- tetragonal As1 Ca1 F1 Rh1(101) surface in P4/nmm, d_slab = 10.8 Å: SOGGA near-Fermi-level density of states (DOS, window half-width ≈ 0.2 eV) 0.236 states/eV per atom
- tetragonal Al5 Ni1 Pd4(110) surface in P4/mmm, d_slab = 6.3 Å: r2SCAN near-Fermi-level density of states (DOS, window half-width ≈ 0.2 eV) 0.400 states/eV per atom
- C49 TiSi2: OFR2 near-Fermi-level density of states (DOS, window half-width ≈ 0.2 eV) 0.259 states/eV per atom
- Sc3Pt2 in P-3m1: LDA near-Fermi-level density of states (DOS, window half-width ≈ 0.2 eV) 0.554 states/eV per atom
- hexagonal Fe2 Mg1(10-10) surface in P6_3/mmc, d_slab = 12.4 Å: r2SCAN+rVV10 near-Fermi-level density of states (DOS, window half-width ≈ 0.2 eV) 0.654 states/eV per atom, spin polarization P close to the Fermi level -52.83 %, largest local spin magnetic moment μ_spin 3.031 Bohr magnetons
- Ag4TeSe5 in I4/m, (110) surface, 6.2 Å film: r2SCAN near-Fermi-level density of states (DOS, window half-width ≈ 0.2 eV) 0.602 states/eV per atom
- monoclinic Au2 Ca4 Sr1(001) surface in P2_1/m, d_slab = 8.1 Å: r2SCAN near-Fermi-level density of states (DOS, window half-width ≈ 0.2 eV) 0.654 states/eV per atom
- triclinic Au2 Bi2 Ge1(110) surface in P-1, d_slab = 7.7 Å: HSE06 near-Fermi-level density of states (DOS, window half-width ≈ 0.2 eV) 0.315 states/eV per atom
- 1T-CoSe2, nanosheet, 3-layer stack: TM near-Fermi-level density of states (DOS, window half-width ≈ 0.2 eV) 0.636 states/eV per atom
- orthorhombic Ba2 Bi2 Sn1 in Immm: r2SCAN near-Fermi-level density of states (DOS, window half-width ≈ 0.2 eV) 0.436 states/eV per atom
- GdFe2B2 in I4/mmm: HISS near-Fermi-level density of states (DOS, window half-width ≈ 0.2 eV) 0.265 states/eV per atom, spin polarization P close to the Fermi level 0.97 %, largest local spin magnetic moment μ_spin 7.092 Bohr magnetons
- monoclinic Ga1 La4 Sb1(100) surface in C2/c, d_slab = 8.2 Å: PBEsol near-Fermi-level density of states (DOS, window half-width ≈ 0.2 eV) 1.335 states/eV per atom
- tetragonal Ge1 Hf1 V1(100) surface in P4/nmm, d_slab = 11.0 Å: r2SCAN near-Fermi-level density of states (DOS, window half-width ≈ 0.2 eV) 0.665 states/eV per atom
- tetragonal Al5 Ni1 Pt2 Ru2(110) surface in P4/mmm, d_slab = 8.6 Å: r2SCAN near-Fermi-level density of states (DOS, window half-width ≈ 0.2 eV) 0.413 states/eV per atom
- monoclinic Au3 Ca2 Pd2(001) surface in C2/m, d_slab = 19.2 Å: r2SCAN near-Fermi-level density of states (DOS, window half-width ≈ 0.2 eV) 0.318 states/eV per atom
- Mn2Ga2Se5 in P-3m1: r2SCAN (remark: not the ground state) near-Fermi-level density of states (DOS, window half-width ≈ 0.2 eV) 0.059 states/eV per atom, largest local spin magnetic moment μ_spin 4.524 Bohr magnetons
- monoclinic Ag2 Ga2 Zn3(001) surface in C2/m, d_slab = 6.5 Å: PBEsol near-Fermi-level density of states (DOS, window half-width ≈ 0.2 eV) 0.315 states/eV per atom
- tetragonal Ti1 V1 W1 in P4/nmm: PBEsol near-Fermi-level density of states (DOS, window half-width ≈ 0.2 eV) 1.467 states/eV per atom, isotropic shear modulus μ (Hill approximation) 41.11 GPa, E_VRH 114.7 GPa, elastic stiffness constant C11 295.8 GPa, elastic stiffness constant C12 126.7 GPa, elastic stiffness constant C13 135.7 GPa
- monoclinic Co4 Mn1 Pd1(110) surface in P2/m, d_slab = 4.4 Å: LDA+SOC near-Fermi-level density of states (DOS, window half-width ≈ 0.2 eV) 1.350 states/eV per atom, largest local spin magnetic moment μ_spin 3.676 Bohr magnetons, maximum magnitude of the site-projected orbital moment 0.145 Bohr magnetons
- cubic Ga2 Pd1 Ru1(110) surface in Fm-3m, d_slab = 10.7 Å: r2SCAN+SOC (remark: doubtful) near-Fermi-level density of states (DOS, window half-width ≈ 0.2 eV) 0.402 states/eV per atom
- CrB-type YGe(110) surface, d_slab = 15.8 Å: optB88-vdW near-Fermi-level density of states (DOS, window half-width ≈ 0.2 eV) 0.662 states/eV per atom
- rhombohedral Mg1 Pd4 Sn2 Y1(10-10) surface in R-3m, d_slab = 4.0 Å: r2SCAN near-Fermi-level density of states (DOS, window half-width ≈ 0.2 eV) 0.554 states/eV per atom
- HfPdCuGa in F-43m, (110) surface, 6.6 Å film: PBEsol near-Fermi-level density of states (DOS, window half-width ≈ 0.2 eV) 0.604 states/eV per atom
- tetragonal Cu2 La1 P2(100) surface in P4/nmm, d_slab = 4.2 Å: r2SCAN near-Fermi-level density of states (DOS, window half-width ≈ 0.2 eV) 0.457 states/eV per atom